DFT results

ScGeBiTe4, sheet, +1.5% biaxial strain in its plane by HSE06 => theoretical E_gap 1.2 eV
Sn4Ge2Se3Te3 (P2/m, #10) by PET-MAD-S 1.6 (machine-learned potential) => frequency of the lowest Γ-point optical mode (negative values denote imaginary frequencies) -92.28 cm-1